First-principles data

[TPSS] HfSiGeO6 (space group P2) (remark: doubtful): hole effective mass mh* harmonically averaged over directions = 2.598 mₑ
[vdW-DF-cx] Lu2ZrN2S2 (space group P-6m2), constrained to the Y2ZrN2S2 lattice: hole effective mass mh* harmonically averaged over directions = 0.234 mₑ